Calculated properties

Compound; Symmetry; Theory; Remark; Result
hexagonal intermetallic VRu₃; P6₃/mmc; r²SCAN; -; "max. atomic moment 0.52 μB; μ_0M 0.07 T; modulus of the electron spin polarization P(E_F) 12 %; energy gain of the FM state over the most stable alternative spin configuration 8 meV per magnetic atom"
triclinic Y₆CdTcSi₈O₂₈; P1; r²SCAN; the magnetic order is undecided; "max. atomic moment 1.71 μB; μ_0M 0.06 T; energy gain of the FM state over the most stable alternative spin configuration 0.0 meV per magnetic atom"
Zr2VAl3; P4/mmm; r²SCAN; -; "max. atomic moment 2.17 μB; μ_0M 0.00 T; modulus of the electron spin polarization P(E_F) 0.00 %; energy gain of the FM state over the most stable alternative spin configuration -194 meV per magnetic atom"
monoclinic titanium iridium oxide Ti₁₁IrO₂₄; P2; r2SCAN+U; -; "max. atomic moment 0.44 μB; μ_0M 0.00 T; energy gain of the FM state over the most stable alternative spin configuration -10 meV per magnetic atom"